Formula & Space group & System & Functional & Remark & Lowest Γ-point phonon frequency excluding acoustic modes (imaginary reported as negative) [cm^-1] \\
\hline
Au4Ga3Hf4In & #215 & under 2 GPa & DFT-r2SCAN & - & 83.78 \\
CaO6OsRu & #149 & with the lattice vectors of SrOsRuO6 & DFT-PBEsol & doubtful & 121.9 \\
BeCd2Se5Zn2 & #44 & - & PET-MAD-S 1.6 (machine-learned potential) & - & 37.83 \\
H3Nb2S6Ta & #8 & with the lattice vectors of TaNb2Se6H3 & r²SCAN+D3(BJ) & - & 140.5 \\
AgCNO & #63 & - & PBEsol+D3(BJ) & doubtful: it relaxed to a cell whose proportions differ from the given one's by over 8% & 26.35 \\
CdZn3Se3Te & P3m1 & +1.5% uniaxial strain along [11-20] & DFT-r2SCAN & - & 27.62 \\
Sn2PbGeSe8 & P2/m & - & rVV10 & - & -43.96 \\
Ta2Co3Cu & R-3m & +6.75% shear strain between [0001] and [1-100] & DFT-r2SCAN & - & -79.69 \\